DFT results

crystal, symmetry, theory, result
monoclinic CdInGaGeN4, "Pc, #7", r2SCAN, bulk modulus 165 GPa
trigonal SrZn2N2 (strontium zinc nitride), "P-3m1, #164", r2SCAN, shear modulus 83 GPa; Young's modulus 203 GPa